adsorbate-free Co(0001), surface Co atom (bonded to 9 Co, and to F of the adsorbate; 0.1 Å above the adsorbate-free surface's top heavy atom; one of 3 alike) beside intact adsorbed MoF6, adsorbate coverage of 1.19 per nm² by r2SCAN+rVV10 (remark: at best metastable, as a reacted form is lower) → lower end of the Co–Co bond-length range 2.43 angstrom, maximum bond distance r_max(Co–Co) 2.53 angstrom, surface–adsorbate Co–F bond length 2.03 angstrom